ωB97M-V//r2SCAN+rVV10 run on methylated amorphous SiO2 as a model for SiOCH, with 2.8 Si–CH3 nm⁻² and 1.4 OH nm⁻², reaction O-H* + Ru(PhEt)(Et-chd) → O-Ru(PhEt)(Et-chd·H)* (Ru(PhEt)(Et-chd) = (1-ethyl-1,4-cyclohexadiene)(ethylbenzene)ruthenium), A = 1.45 nm² per cell (remark: not checked against measurements; one patch of a glass that a learned potential made; the slab may have a lower form) finished: energy change of reaction from isolated reactants to adsorbed products = -0.66 eV
HSE06-D3(BJ)//r2SCAN+rVV10 run on amorphous Al2O3 with 7.2 OH per 100 Å² of surface, reaction PH3 → PH2* + H* (with the H going to the surface's O), A = 1.11 nm² per cell (remark: not checked against measurements; one patch of a glass that a learned potential made; other bonds change too; the slab has a lower form) finished: energy change of reaction from isolated reactants to adsorbed products = -0.02 eV
rev-vdW-DF2 run on dissociation of adsorbed Al(CH3)ClF into adsorbed Al(CH3)Cl and an adsorbed F atom on Al-terminated γ-TiAl(110) (remark: this method puts whole depositions too far uphill) finished: energy change of the surface reaction, each species adsorbed on its own = 0.39 eV
rev-vdW-DF2 run on the reaction cyclo[C(CHC)CHCHCHCH]* → CHCHCHCHCCHC* on Rh(111) (remark: not checked against measurements) finished: energy change of the surface reaction, each species adsorbed on its own = 0.27 eV
PBE0-D3(BJ) on r2SCAN+rVV10 geometries run on borophosphosilicate glass with three B and two P to 14 Si (modelled as Si28B6P4O75), reaction B-O + HF → B-F + H-O of one molecule with one B-O bond, at one 1.35 Å bond picked for a low product, with the attacked B bonded to 3 O, and the leaving O to 1 B and 1 Si at an angle of 134° to the bond (remark: the same calculation in r2SCAN+rVV10 missed its lab check on reaction energies; the glass is a bond-switching model; the attacked bond doesn't fully break) finished: energy of reaction from the separated gas molecule and glass, negative when energetically favored = -1.04 eV
RPBE//r2SCAN+rVV10 run on Ti(0001) with 3.4 Cl/nm² on the terrace, etch step *TiCl + *Cl → TiCl2(g) (the Ti is an adatom, and takes Cl from the terrace), surface area of 1.19 nm² per cell (remark: not checked against measurements; its electronic state is in doubt; r2SCAN+rVV10's magnetism here may be an artefact) finished: energy of reaction to the adsorbed products, desorption energy not included = -0.07 eV, ΔE_rxn with the product adsorbed in its lowest-energy form found = -0.18 eV
RPBE//rev-vdW-DF2 run on Ta(C2H5)F4(ads) → Ta(C2H4)F4(ads) + H(ads) on Al-terminated Al3Ta(110) (remark: this method puts whole depositions too far uphill) finished: energy change of the surface reaction, each species adsorbed on its own = 0.23 eV
r2SCAN+rVV10//rev-vdW-DF2 run on surface reaction Al(CH3CH(CH2)CH3)2(ads) + IrF6(ads) → Al(CH3CH(CH2)CH3)2F(ads) + IrF5(ads) on Al/Ir-terminated IrAl(110) (remark: this method puts whole depositions too far uphill; the surface itself rearranges; a bond is so stretched that an adsorbate may be little more than its pieces) finished: energy change of the surface reaction, each species adsorbed on its own = -2.88 eV
rev-vdW-DF2 run on CH3NCH2(a) → CH2NCH2(a) + H(a) on the Si-terminated (112) face of the tetragonal polymorph of WSi2 (remark: not checked against measurements; the surface itself rearranges) finished: energy change of the surface reaction, each species adsorbed on its own = -0.54 eV
ωB97M-V//r2SCAN+rVV10 run on amorphous TiO2 with 4.1 OH per 100 Å² of surface, reaction C2H3O2* + H2 → AcOH + H* at a full inhibitor layer of acetic acid (bound by AcOH + OH* → C2H3O2* + H2O; 4.1 per nm²), A = 1.46 nm² per cell (remark: r2SCAN+rVV10 missed its lab check on layers' densities and losses; one patch of a glass that a learned potential made) finished: energy change of reaction from isolated reactants to adsorbed products = 1.09 eV, energy of the separated products relative to the separated reactants = 2.12 eV, ΔE_des (gaseous product) = 1.03 eV
optB88-vdW//rev-vdW-DF2 run on reaction MoCp(NH)* + H* → Mo(NH)* + CpH* on Mo/N-terminated β-Mo2N(001) (remark: this method puts whole depositions too far uphill; the program warned about an electronic state) finished: energy change of the surface reaction, each species adsorbed on its own = 1.17 eV
HSE06-D3(BJ)//r2SCAN+rVV10 run on otherwise clean Si0.5Ge0.5(001)-2×1, strained to the lattice of Si (−2.0%), reaction SiH2* → SiH* + H* (decomposition of an adsorbed fragment; the group's H moves to a surface Si atom that is two bonds from its site) bridging the two atoms of one dimer (Si and Si), 2.36 nm² cell (remark: not checked against measurements; one random arrangement of the alloy) finished: reaction energy = 0.23 eV
RPBE//rev-vdW-DF2 run on BF2* dissociation to BF* + F* at the (111) surface of iridium (remark: not checked against measurements) finished: energy change of the surface reaction, each species adsorbed on its own = 0.73 eV
r2SCAN+rVV10//rev-vdW-DF2 run on reaction SiBr* → Br* + Si* on Si/Ti-terminated C54-TiSi2(131) (axes a < b < c) (remark: not checked against measurements) finished: energy change of the surface reaction, each species adsorbed on its own = -1.57 eV
RPBE//rev-vdW-DF2 run on the reaction cyclo[SiSiSi]* → SiSiSi* on Mo(321) (remark: not checked against measurements; an adsorbate's atoms are at most weakly bonded to each other) finished: energy change of the surface reaction, each species adsorbed on its own = -1.45 eV
optB88-vdW//rev-vdW-DF2 run on reaction CCHC* → CHC* + C* on Si-terminated HfSi(210) (axes b < c < a) (remark: not checked against measurements; the surface itself rearranges) finished: energy change of the surface reaction, each species adsorbed on its own = 1.05 eV
r2SCAN+rVV10//rev-vdW-DF2 run on CH3C + O → CH2C + OH reaction with all species adsorbed on Ru(10-11) (remark: not checked against measurements) finished: energy change of the surface reaction, each species adsorbed on its own = 0.58 eV
rev-vdW-DF2 run on the reaction SiCl2CH2CHCH2* → SiClCH2CHCH2* + Cl* on Si-terminated CoSi2(111) (remark: not checked against measurements) finished: energy change of the surface reaction, each species adsorbed on its own = 0.20 eV
r2SCAN+rVV10//rev-vdW-DF2 run on cleavage of CH3OH* into CH3* and OH* on MnP-type RhSi(011) terminated by Si (axis convention b < a < c) (remark: not checked against measurements) finished: energy change of the surface reaction, each species adsorbed on its own = -1.83 eV
rev-vdW-DF2//r2SCAN+rVV10 run on otherwise adsorbate-free Si(001) 2×1 surface with one Ga atom in the subsurface directly under the adsorption site, reaction H* + H* → H2(g) (recombinative desorption) at neighbouring atoms of two dimers in one row (Si-H and Si-H), A = 2.36 nm² per surface cell (remark: not checked against measurements; a bare dimer is flat rather than buckled in some state) finished: E_rxn, adsorbed final state, no desorption = 1.89 eV
rev-vdW-DF2//r2SCAN+rVV10 run on 4H-SiC(0001) with a monolayer of H (one on each outermost Si atom), etch step F2(g) → F (on the site's neighbour H) + F (on the site's own Si), with the surface's Si-H parted, which frees HF (the first reaction of F2 near the Si-C back bond of (*C)3SiH), simulation cell of 0.98 nm² (remark: not checked against measurements; on the hexagonally stacked one of this polytype's two terraces) finished: relative energy of the product (separated reactants = 0) = -6.92 eV
optB88-vdW//rev-vdW-DF2 run on Cl loss from adsorbed SiCl3N(C(CH3)(NCH(CH3)2))(CH(CH3)2) to give SiCl2N(C(CH3)(NCH(CH3)2))(CH(CH3)2)* and Cl* on the Si termination of NiSi2(111) (remark: not checked against measurements; a lower, chelated state may have been missed) finished: energy change of the surface reaction, each species adsorbed on its own = -1.09 eV
rev-vdW-DF2 run on CH3N(C)CH2CNCH + O → CH3N(C)CH2CNC + OH reaction with all species adsorbed on Ni(111) (remark: not checked against measurements) finished: energy change of the surface reaction, each species adsorbed on its own = 0.00 eV
rev-vdW-DF2 run on Al(CH3)2ClF(ads) → Al(CH3)2Cl(ads) + F(ads) on RhAl(110) with mixed Al/Rh termination (remark: this method puts whole depositions too far uphill) finished: energy change of the surface reaction, each species adsorbed on its own = 0.38 eV